| compound | symmetry | functional | remark | ΔE_mix vs. R-3m NaSbTe2 and R-3m NaSbSe2 [meV/atom] |
|---|---|---|---|---|
| NaSbTeSe | P2/m | PW91 | doubtful: it includes the strain energy of another functional's geometry | 26.10 |